First-principles data

At the r²SCAN+SOC level, a gallium dopant on an indium site (site 1 of 3) in AlIn₆Sb₇ (space group I4̄m2, No. 119) (1 in 12) (remark: doubtful: it includes the strain energy of another functional's geometry) shows a substitution energy of 0.1 eV.

At the HSE06 level, K substituting for Cs in Cs2AsBr5 (space group I4mm) (1 in 8) shows a substitution energy of 0.3 eV.

According to PBEsol, substitutional chlorine in hexagonal-diamond Ge (space group P6₃/mmc, No. 194) (1 in 36) has a substitution energy of 1.4 eV.

According to r²SCAN-L, an indium dopant on a copper site in stannite-type Cu₂GeSe₄Zn (1 in 10) (remark: doubtful: it includes the strain energy of another functional's geometry) has a substitution energy of 0.6 eV.

At the r²SCAN+SOC level, a zinc dopant on an aluminum site in AlAs₃Ga₃P (space group Pmm2, No. 25) (1 in 4) (remark: doubtful) shows a substitution energy of 1.1 eV.

At the PBEsol level, a lead dopant on a titanium site (next to 3 C and 1 N) in C₃N₂Ti₈ (space group C2/m, No. 12) (1 in 16) shows a substitution energy of 5.5 eV.

According to LDA, an antimony dopant on a tellurium site (site 3 of 4) in Cd₅MgS₂Te₄ (space group P3m1, No. 156) (1 in 12) (remark: doubtful: it includes the strain energy of another functional's geometry) has a substitution energy of 1.4 eV.

According to PBEsol, Pd substituting for Si (site 1 of 2) in keatite (SiO2) (space group P43212) (1 in 12) has a substitution energy of 10.4 eV.

At the PBEsol level, a scandium dopant on a zirconium site in Al₄HfZr (space group F4̄3m, No. 216) (1 in 4) shows a substitution energy of 0.2 eV.

According to SG4, Si substituting for Rh in CsCl-type RhIn (space group Pm-3m) (1 in 16) has a substitution energy of 2.3 eV.

According to rMS-RPBEl, In substituting for Si in CoAl6Si2 (space group P31m) (1 in 12) (remark: doubtful: it includes the strain energy of another functional's geometry) has a substitution energy of 0.8 eV.

According to HSE06, a phosphorus dopant on a tellurium site (3-fold site) in Bi₂GeTe₄ (space group R3̄m, No. 166) (1 in 16) (remark: doubtful: it includes the strain energy of another functional's geometry) has a substitution energy of 1.5 eV.

At the r2SCAN level, an aluminum dopant on a selenium site in α-BiClO₃Se (1 in 4) shows a substitution energy of -2.5 eV.

According to MACE-MPA-0 (machine-learned potential), a silver dopant on a potassium site in F₆KRb₂Rh (space group Fm3̄m, No. 225) (1 in 4) has a substitution energy of 3.7 eV.

According to r²SCAN+SOC, an antimony dopant on a silicon site in monoclinic Pt₃Si (1 in 8) (remark: doubtful: it includes the strain energy of another functional's geometry) has a substitution energy of 2.0 eV.

At the HSE06 level, a bismuth dopant on a molybdenum site in A15 AlMo₃ (1 in 24) shows a substitution energy of 4.1 eV.

According to r2SCAN, a cesium dopant on a barium site in BaPt₄Si₄ (space group I4/m, No. 87) (1 in 4) has a substitution energy of 1.9 eV.

At the PET-MAD-S 1.6 (machine-learned potential) level, a nitrogen dopant on a carbon site in C₂Hf₄SbTe (space group P6̄m2, No. 187) (1 in 8) shows a substitution energy of -1.0 eV.

At the r²SCAN+SOC level, V substituting for Ti in Ti2ZnN (space group P63/mmc) (1 in 16) shows a substitution energy of 0.8 eV.

At the r2SCAN level, a platinum dopant on a lead site in α-O₂Pb (1 in 8) shows a substitution energy of 1.2 eV.

According to r²SCAN+rVV10, a magnesium dopant on a beryllium site in BeN₂OSr₃ (space group P4/mmm, No. 123) (1 in 4) has a substitution energy of 2.4 eV.

At the PET-OMat-S (machine-learned potential) level, a gallium dopant on a zinc site in cubic O₂Zn (1 in 16) shows a substitution energy of -0.8 eV.

At the r²SCAN+rVV10 level, a tungsten dopant on a vanadium site in Cl₆KV (space group F4̄3m, No. 216) (1 in 4) (remark: doubtful) shows a substitution energy of 0.4 eV.

At the PET-OMat-S (machine-learned potential) level, a zirconium dopant on a hafnium site in GeHf₄Si (space group P4/mcc, No. 124) (1 in 16) shows a substitution energy of -0.1 eV.

At the r²SCAN+SOC level, a lanthanum dopant on a thorium site in Al₂C₃Th₂ (space group Pnnm, No. 58) (1 in 8) shows a substitution energy of 0.9 eV.

At the PET-OMat-S (machine-learned potential) level, a mercury dopant on a cadmium site in wurtz-stannite Ag₂CdGeS₄ (1 in 4) shows a substitution energy of 1.0 eV.

According to rVV10, an iodine dopant on a tellurium site (site 2 of 2) in S₂SeTeW₂ (space group P3m1, No. 156) (1 in 6) (remark: doubtful) has a substitution energy of 0.5 eV.

According to r2SCAN, a platinum dopant on a nickel site in Ni₄YZn₈ (space group C2/m, No. 12) (1 in 8) has a substitution energy of -0.9 eV.

At the PBEsol level, a tin dopant on an indium site in InO₄P (space group I4₁/amd, No. 141) (1 in 6) (remark: doubtful) shows a substitution energy of 1.4 eV.

According to PBEsol, a tungsten dopant on a nickel site in Cr3Si-type NiV₃ (1 in 8) has a substitution energy of 0.8 eV.

At the PBEsol level, a bromine dopant on an iodine site (site 1 of 3) in Be₂CsI₅ (space group C2, No. 5) (1 in 20) shows a substitution energy of -0.5 eV.

According to LDA, a bromine dopant on a selenium site in CdHgSe₂ (space group I4̄2d, No. 122) (1 in 16) has a substitution energy of -0.2 eV.